{"compound": "PdWGe2", "space_group": "P2_1", "method": "PBE", "avg. NN distance at the W site (13 neighbors) [Å]": 2.879}